Compound  Case  Functional  Remark  Reaction energy E_rxn, non-interacting separate adsorbates [eV]
O–O bond cleavage (O2* → 2 O*) on Rh(211) at a Cp precoverage of 1.7 per nm²  periodic surface cell of 1.78 square nanometres  optB88-vdW//rev-vdW-DF2  not checked against measurements; it may split as it lands; the search may have missed a lower arrangement of the layer  -2.45